{"compound": "K2 O2 Pb1", "space_group": "P-1", "method": "DFT-r2SCAN", "hole effective mass at 10° from [1−10] [m_0]": 2.0, "hole effective mass at 8° from [011] [m_0]": 4.6, "hole effective mass at 21° from [11−1] [m_0]": 12}
{"compound": "Ga2 S2 Te1", "space_group": "Cc", "method": "r2SCAN+rVV10", "bulk modulus K [GPa]": 33}
{"compound": "Ba2 Ce3 S8", "space_group": "C2/m", "method": "r2SCAN+rVV10 shifted to the HSE06 gap", "computed absorption edge offset above E_g [eV]": 0.17, "direct optical absorption onset E_onset at 10 μm⁻¹ [eV]": 2.50, "α_direct at λ = 589 nm [per μm]": 0.00, "ideal PCE at 0.5 μm absorber thickness (direct transitions only) [%]": 13.5}
{"compound": "C9H3N3", "space_group": "C2/c", "method": "r2SCAN+rVV10", "m_e* [m_0]": 2.70}
{"compound": "Ag6 In2 Sn1", "space_group": "P-1", "method": "DFT-r2SCAN", "tin 5s occupation number per atom": 1.6, "band center ε_5s − E_F of occupied Sn states [eV]": -7.35, "tin 5p occupation number per atom": 3.0, "band center ε_5p − E_F of occupied Sn states [eV]": -3.53}
{"compound": "Mn2AuSe4", "space_group": "Fd-3m", "method": "DFT-r2SCAN", "D(E_F) with spin-orbit interaction [per eV per atom]": 0.46}
{"compound": "Pd1 Sc1 Y2", "space_group": "P4/mmm", "method": "DFT-r2SCAN", "11 component of the elastic stiffness tensor in Voigt notation [GPa]": 118, "12 component of the elastic stiffness tensor in Voigt notation [GPa]": 36.6, "13 component of the elastic stiffness tensor in Voigt notation [GPa]": 45.5, "33 component of the elastic stiffness tensor in Voigt notation [GPa]": 74.5, "44 component of the elastic stiffness tensor in Voigt notation [GPa]": 34.4, "66 component of the elastic stiffness tensor in Voigt notation [GPa]": 29.9}
{"compound": "Na2Li2PbO4", "space_group": "C2/m", "method": "DFT-r2SCAN", "sodium electric field gradient (V_zz) [×10²¹ V/m²]": 1.69, "(V_xx − V_yy)/V_zz at the Na site": 0.02, "magnitude of the Na quadrupole coupling constant [MHz]": 4.24, "highest-frequency Na NQR line [MHz]": 2.12, "lithium electric field gradient (V_zz) [×10²¹ V/m²]": 0.11, "(V_xx − V_yy)/V_zz at the Li site": 0.55}
{"compound": "Cu1 O7 Ra2 Si2", "space_group": "P-421m", "method": "DFT-HSE06", "largest absolute integrated magnetization in any Cu atomic sphere [μ_B]": 0.77}
{"compound": "Ba2Pt3Sn4Ge", "space_group": "P-4m2", "method": "DFT-r2SCAN", "Fermi-level density of states [per eV per atom]": 0.43}
{"compound": "MgPd8Sb2", "space_group": "Immm", "method": "DFT-r2SCAN", "elastic shear modulus [GPa]": 45.9, "Young's modulus (Y) [GPa]": 124, "Poisson's ratio ν": 0.36, "mass per unit volume [g/cm^3]": 10.2, "bulk modulus [GPa]": 142, "A^U": 0.79}
{"compound": "C3 Eu4 I3 Li1 N6", "space_group": "P63/mmc", "method": "DFT-r2SCAN", "electron effective mass in the ab plane [m_0]": 1.9, "electron effective mass along c [m_0]": 1.7}
{"compound": "CsCl-type RbBr", "method": "r2SCAN+rVV10", "Pugh ratio (K/G)": 1.64, "longitudinal sound velocity v_L [km s⁻¹]": 2.97, "transverse sound velocity [km s⁻¹]": 1.72, "mean sound velocity v_m [km s⁻¹]": 1.91, "Debye temperature [K]": 176, "lower limit of lattice thermal conductivity [W/mK]": 0.34, "expt.": "RbBr (Fm-3m): longitudinal speed of sound = 2.58 km/s (298 K), Debye temperature = 129 K (from elastic constants); RbBr (rock salt, Fm-3m): transverse speed of sound = 1.387 km/s (single crystal, 295 K, Hill average of single-crystal constants, ultrasonic pulse)"}
{"compound": "Au2 Ba2 Sn1", "space_group": "C2/c", "method": "DFT-r2SCAN", "barium electric field gradient (V_zz) [×10²¹ V/m²]": 7.24, "(V_xx − V_yy)/V_zz at the Ba site": 0.50, "magnitude of the Ba quadrupole coupling constant [MHz]": 41.3, "highest-frequency Ba NQR line [MHz]": 21.5, "tin electric field gradient (V_zz) [×10²¹ V/m²]": 12.2, "(V_xx − V_yy)/V_zz at the Sn site": 0.29}
{"compound": "Bi5 La2 Mg1", "space_group": "Cmmm", "method": "r2SCAN+rVV10", "magnitude of the Mg quadrupole coupling constant [MHz]": 3.42, "highest-frequency Mg NQR line [MHz]": 0.913}
{"compound": "B4 Ru10 Sc3 V3", "space_group": "Amm2", "method": "DFT-r2SCAN", "unscreened plasma frequency [eV]": 3.09, "√⟨v_F²⟩ [×10⁵ m/s]": 2.71, "ρ_0λ product [×10⁻¹⁶ Ω m²]": 15.0, "min. plasma freq. [eV]": 2.13, "largest principal plasma frequency [eV]": 4.38, "best-axis ρλ [×10⁻¹⁶ Ω m²]": 7.57}
{"compound": "CdP2O6", "space_group": "Pbca", "method": "r2SCAN shifted to the HSE06 gap", "refractive index in the long-wavelength limit": 1.63, "high-frequency dielectric constant ε_∞": 2.65, "RI at 589 nm": 1.64, "Δn(λ → ∞)": 0.018, "589 nm birefringence": 0.019, "Abbe value": 73}
{"compound": "Al1 Cu1 F6 Na1", "space_group": "P-31c", "method": "DFT-HSE06", "computed band gap [eV]": 4.42}
{"compound": "MnPdCu14", "space_group": "Amm2", "method": "DFT-r2SCAN", "manganese 3d occupation number per atom": 5.6, "band center ε_3d − E_F of occupied Mn states [eV]": -3.41, "palladium 4d occupation number per atom": 9.5, "band center ε_4d − E_F of occupied Pd states [eV]": -3.59, "copper 3d occupation number per atom": 9.8, "band center ε_3d − E_F of occupied Cu states [eV]": -2.98}
{"compound": "ErPaV2O8", "space_group": "I-4", "method": "DFT-HSE06", "remark": "4f moments left out", "largest absolute integrated magnetization in any V atomic sphere [μ_B]": 0.74}
{"compound": "Nb4 Ta1 Zr1", "space_group": "C2/m", "method": "DFT-r2SCAN", "average Bader charge of Zr [e]": 0.81, "average Bader charge of Ta [e]": -0.23, "average Bader charge of Nb [e]": -0.15}
{"compound": "NbNi3Si2", "space_group": "C2/m", "method": "DFT-r2SCAN", "average volume of niobium atoms by Bader partitioning [Å^3]": 14.2, "average volume of nickel atoms by Bader partitioning [Å^3]": 12.1, "average volume of silicon atoms by Bader partitioning [Å^3]": 12.0}
{"compound": "BaCdCl4", "space_group": "P4/nbm", "method": "r2SCAN+rVV10 shifted to the HSE06 gap", "direct optical absorption onset E_onset at 1 μm⁻¹ [eV]": 5.47, "computed absorption edge offset above E_g [eV]": 0.02, "direct optical absorption onset E_onset at 10 μm⁻¹ [eV]": 5.98, "α_direct at λ = 589 nm [per μm]": 0.00, "ideal PCE at 0.5 μm absorber thickness (direct transitions only) [%]": 0.0}
{"compound": "Fr1 Mo2 O8 V1", "space_group": "P-3m1", "method": "DFT-HSE06", "computed band gap [eV]": 2.58}